With r²SCAN with HSE06 band edges, we obtain for gold substituting for zirconium (Au$_\text{Zr}$) in lead zirconate in Pbam (remark: a further charge may be stable) a highest stable charge state of 1 e and a lowest stable defect charge state of -3 e.

With DD-PBE0, we obtain for a defect of charge +2 consisting of holes self-trapped as a peroxide in an amorphous oxide of indium, gallium and zinc in the atomic ratio 1:3:2 (on atoms within a few Å of an O site at the VBM, initially bonded to Zn (1.89 Å), Zn (1.98 Å) and In (2.04 Å), E$_{F}$ at the CBM, relative to the defect-free film) (remark: a learned potential made the glass; not checked against measurements, and a related check on crystals missed; one site in one model) a formation energy in charge state +2 of 4.61 eV.